4H-SiC, Au_i, polytype 4H, defect charge +1, defect conc. 1E20/cm3, excl. free-carrier scattering, directional avg. by r²SCAN + T-matrix and Boltzmann transport (remark: this method missed its lab check on dopants that give free carriers; the defect's scattering is probably a little low; rough, as a distortion around the defect is nearly unstable; its structure depends on the supercell's size) → lattice thermal conductivity reduction at 300 K 77 %, thermal resistivity increment ΔW (300 K) 7.8 m K/kW
GaInZnO4 (R3m), Sr_Ga, ordered host, defect charge -1, defect density 1E20/cm³, carrier scattering of phonons omitted, direction-averaged by PBEsol (partly with r²SCAN force constants) + T-matrix and Boltzmann transport (remark: the same calculation in r2SCAN missed its lab check on dopants that give free carriers; the defect's scattering is probably a little low; the real, disordered material conducts heat much less well; probably a little high, from the phonon mesh) → lattice thermal conductivity reduction at 300 K 23 %, thermal resistivity increment ΔW (300 K) 13 m K/kW
zincblende GeSi, Au_i, ordered host, 1×10²⁰ defects per cm³ in charge state +1, excluding free-carrier scattering by PBEsol (partly with r²SCAN force constants) + T-matrix and Boltzmann transport (remark: the same calculation in r2SCAN missed its lab check on dopants that give free carriers; may not be converged in the phonon mesh; the real, disordered material conducts heat much less well; rough, as an atom is too loosely held to be harmonic) → lattice thermal conductivity reduction at 300 K 78 %, thermal resistivity increment ΔW (300 K) 33 m K/kW
InN, Si_In, q = +1, defect density 1×10²⁰ cm⁻³, without phonon-carrier scattering, orientational average by PBEsol (partly with r²SCAN force constants) + T-matrix and Boltzmann transport (remark: the same calculation in r2SCAN missed its lab check on dopants that give free carriers; the defect's scattering is probably a little low; the host's gap nearly or wholly closes in this functional) → lattice thermal conductivity reduction at 300 K 48 %, thermal resistivity increment ΔW (300 K) 8.2 m K/kW